Simulation summary

GeH4/β-Ga2O3(010) (clean surface), adsorbed as the whole molecule, 0.73 per square nanometre by r2SCAN+rVV10 (remark: the surface is metastable, as it has a lower form; at best metastable, as a reacted form is lower in r2SCAN+rVV10) -> deformation energy of the surface 0.08 eV, deformation energy of the adsorbate 0.04 eV, interaction energy of the deformed adsorbate and surface -0.85 eV, nonlocal dispersion term of the adsorption energy -0.21 eV, zero-point energy change on adsorption 0.05 eV, highest harmonic wavenumber of the adsorbate 2221 cm-1
diamond cubic Si (space group Fd-3m), B on Si's site next to a vacancy of Si, net spin 1 μB at charge 0 and 2 μB at charge -1 by HISS + one-dimensional multiphonon theory with HSE06 coupling (remark: the spin is unsure; the carrier changes its orbital on the way; from an extrapolated curve; such values missed their lab check badly, and real capture can be far faster) -> direct multiphonon capture cross-section at 300 K (electron capture at charge 0) 9.3e-16 cm²
isolated Mo(ads) on biaxially strained Ru(0001) (ε = −3%, compressive) by transition-state theory on PBEsol with r2SCAN+rVV10's prefactor (remark: not checked against measurements) -> rate per path of hopping in the easiest direction (25 °C) 1200 s⁻¹, rate per path of hopping in the easiest direction (100 °C) 93000 s⁻¹, rate per path of hopping in the easiest direction (250 °C) 1.3e+07 s⁻¹, rate per path of hopping in the easiest direction (400 °C) 2.1e+08 s⁻¹
amorphous multicomponent oxide with In, Ga and Zn cations in a mole ratio of 4:1:1, O atom (bonded to 1 In, 2 Ga and 1 Zn at 1.90 to 2.33 Å), defect-free quenched configuration #2 by HSE06 on r2SCAN geometries (remark: such values missed their lab check; a learned potential made the glass) -> quadrupole coupling C_Q of ¹⁷O 3.78 MHz